Computed values

Compound; Space group; Method; Remark; Result
GdNbSe4; C2/c, #15; SevenNet-l3i5 (machine-learned potential); without LO-TO splitting; highest optical phonon frequency at Γ 266 1/cm
AgIn6Sb; P4/mmm, #123; DFT (PBEsol); -; electronic DOS in a window of about ±0.2 eV centered on the Fermi energy 0.444 states/eV per atom